EAM (force field) predicts that WPd2Pt (space group I4/mmm) (+1.5% biaxial strain in the (001) plane) has an E(ε) − E(0) of 2.663 meV atom⁻¹ and an average in-plane normal stress (+ tensile, − compressive) of 1.679 GPa.
MACE-MPA-0 (machine-learned potential) predicts that the titanium molybdenum nitride Ti3MoN4 (space group R-3m) ((0001) in-plane biaxial strain of +2%) has an E(ε) − E(0) of 8.066 meV atom⁻¹ and an average in-plane normal stress (+ tensile, − compressive) of 6.552 GPa.
EAM (force field) gives Ta3W2Mo3 intermetallic (space group Imm2) ((010) in-plane biaxial strain of +0.5%) an E(ε) − E(0) of 1.030 meV atom⁻¹ and an average in-plane normal stress (+ tensile, − compressive) of 1.973 GPa.
PBEsol predicts that ordered Al0.5Ga0.5Te (space group P4/nmm) ((001) in-plane biaxial strain of -1%) has an E(ε) − E(0) of 2.240 meV atom⁻¹ and an average in-plane normal stress (+ tensile, − compressive) of -1.480 GPa.
MACE-MPA-0 (machine-learned potential) gives the titanium niobium silicide TiNbSi4 (space group F222) (-3.6% uniaxial deformation along [010], cell otherwise fixed) an E(ε) − E(0) of 19.80 meV atom⁻¹ and a σ (uniaxial, tension positive) of -12.50 GPa.
PBEsol gives LiSc2BiO6 (space group R3) (-2.25% biaxial strain in the (0001) plane, other dimensions held) (remark: doubtful: two programs disagree under PBEsol) an E(ε) − E(0) of 12.40 meV atom⁻¹.
rev-vdW-DF2 predicts that S (space group Pnnm) (+2.4% biaxial strain in the (010) plane) has an E(ε) − E(0) of 1.448 meV atom⁻¹ and an average in-plane normal stress (+ tensile, − compressive) of 0.451 GPa.
MACE-MPA-0 (machine-learned potential) predicts that NbRuCo4 intermetallic (space group F-43m) ((111) in-plane biaxial strain of -0.75%) has an E(ε) − E(0) of 1.660 meV atom⁻¹ and an average in-plane normal stress (+ tensile, − compressive) of -2.905 GPa.
PBEsol gives Zn6STe5 (space group P3m1) (-3% biaxial strain in the (10-10) plane) an E(ε) − E(0) of 15.27 meV atom⁻¹ and an average in-plane normal stress (+ tensile, − compressive) of -3.043 GPa.
PET-MAD-S 1.6 (machine-learned potential) gives ScSiGeTaO8 (space group I-4m2) (+2.4% biaxial strain in the (001) plane) an E(ε) − E(0) of 13.70 meV atom⁻¹ and an average in-plane normal stress (+ tensile, − compressive) of 8.090 GPa.
MACE-MPA-0 (machine-learned potential) predicts that ordered Sn0.6Si0.4 (space group R-3m) ((0001) in-plane biaxial strain of +1%) has an E(ε) − E(0) of 1.634 meV atom⁻¹ and an average in-plane normal stress (+ tensile, − compressive) of 0.886 GPa.
PET-OMat-S (machine-learned potential) predicts that WCu3 intermetallic (space group Fm-3m) ((001) in-plane biaxial strain of -3.6%, no out-of-plane cell relaxation) has an E(ε) − E(0) of 45.28 meV atom⁻¹ and an average in-plane normal stress (+ tensile, − compressive) of -17.15 GPa.
PBEsol predicts that the barium aluminum zirconium oxide BaAl2ZrO6 (space group P2_1/c) ((001) in-plane biaxial strain of +1.2%) has an E(ε) − E(0) of 1.920 meV atom⁻¹ and an average in-plane normal stress (+ tensile, − compressive) of 2.052 GPa.
OFR2 gives In6P3AsSb2 (space group P3m1) (+2% uniaxial strain along [0001], other dimensions held) an E(ε) − E(0) of 4.134 meV atom⁻¹ and a σ (uniaxial, tension positive) of 1.934 GPa.
SevenNet-0 (machine-learned potential) gives the hafnium rhodium phosphide HfRhP (space group Pnma) ((001) in-plane biaxial strain of +3%) an E(ε) − E(0) of 11.25 meV atom⁻¹ and an average in-plane normal stress (+ tensile, − compressive) of 4.159 GPa.
EAM (force field) gives Ni3Cu5 intermetallic (space group P4mm) (+2% [110] uniaxial strain) an E(ε) − E(0) of 2.032 meV atom⁻¹ and a σ (uniaxial, tension positive) of 2.661 GPa.